First-principles data

wurtzite gallium mononitride, In_Ga–H_i pair, charge +1, Cs symmetry, local vibrational mode: the 6th highest of 6, mostly of atoms other than the defect's H, in a phonon gap
functional: r²SCAN
mode kinetic energy fraction on N at 1.03 Å from the defect's H: 0.80
mode kinetic energy fraction on the defect H: 0.06
fraction of the mode's kinetic energy on a nearby N atom: 0.02
fraction of the mode's kinetic energy on a nearby In atom: 0.02